Simulation summary

With PET-OMat-S (machine-learned potential), we obtain for YHf2Rh3 (P4/mmm) a wavenumber of the lowest-lying optical phonon at the Brillouin zone centre (negative if imaginary) of 51.21 1/cm.